Simulation summary

[r2SCAN] Ni3Pt [Pmm2]: width of hyperbolic range = 0.00 eV, mean interband ε2 from 800 to 2500 nm = 48
[r2SCAN] SrCa5Mg6 [Cmmm, orthorhombic]: width of hyperbolic range = 0.00 eV, mean interband ε2 from 800 to 2500 nm = 9.0
[r2SCAN] Sr2Rh2As2N [C2/m, monoclinic]: width of hyperbolic range = 0.00 eV, mean interband ε2 from 800 to 2500 nm = 24
[r2SCAN+rVV10] AgPdTe4 [P2/m]: width of hyperbolic range = 0.00 eV, mean interband ε2 from 800 to 2500 nm = 57
[r2SCAN] Mn2CrGa [P4/mmm, tetragonal]: width of hyperbolic range = 0.00 eV, mean interband ε2 from 800 to 2500 nm = 27
[r2SCAN] Ca2Cu15Al2 [R-3m, rhombohedral]: width of hyperbolic range = 0.00 eV, mean interband ε2 from 800 to 2500 nm = 47
[r2SCAN] Sc4PdGa3 [Pmm2, orthorhombic]: width of hyperbolic range = 0.00 eV, mean interband ε2 from 800 to 2500 nm = 39
[r2SCAN] NiPdGaAl [P4mm, tetragonal]: width of hyperbolic range = 0.00 eV, mean interband ε2 from 800 to 2500 nm = 7.3